Simulation summary

r2SCAN+rVV10 run on monoclinic K2B3C2N in C2, monoclinic finished: magnetic moment per atom = 0.0 μ_B/atom
r2SCAN+rVV10 run on Y4Bi3S in R-3m finished: magnetic moment per atom = 0.0 μ_B/atom
r2SCAN+U+rVV10 run on PdV2F12 in P-1 finished: bulk modulus B0 = 25 GPa
HSEsol run on MgGeSb2 in I-42d finished: computed smallest direct gap = 1.04 eV, density = 4.63 g/cm^3, energy relative to the most stable decomposition products = 89 meV atom⁻¹
r2SCAN meta-GGA run on Zr3Si2 in P4/mbm finished: heat of formation = -0.9 eV per atom; vs experimental value: formation enthalpy = -385 kJ/mol (298 K)
r2SCAN meta-GGA run on monoclinic Na2Mg2NiGa4Al18Ti2O41 in C2/m, monoclinic finished: density = 3.96 g/cm^3, energy relative to the most stable decomposition products = 23 meV atom⁻¹, crystal binding energy relative to isolated atoms = 6.03 eV per atom
r2SCAN+rVV10 run on tetragonal CuGeSbTe in P-421m, tetragonal finished: density = 5.95 g/cm^3, energy relative to the most stable decomposition products = 51 meV atom⁻¹, crystal binding energy relative to isolated atoms = 3.38 eV per atom, DOS at EF = 0.07 per eV per atom
r2SCAN+rVV10 run on cubic LiNiCuSn in F-43m, cubic finished: average volume per atom = 14 Å^3/atom
r2SCAN meta-GGA run on rhombohedral LuNi3Cu2 (0001) in R3m, rhombohedral, nonmagnetic calculation finished: E_surf = 1.9 J m⁻²
r2SCAN meta-GGA run on Hf2GeTe2 in R-3m, (0001) surface finished: E_surf = 0.1 J m⁻²
r2SCAN+rVV10 run on Cs2LiAlAs2 in Pmmn, (011) surface finished: E_surf = 0.3 J m⁻²
DFT (PBEsol) run on delafossite AgNiO2 in R-3m, rhombohedral finished: modulus of elasticity in shear = 39 GPa, modulus of elasticity in tension = 109 GPa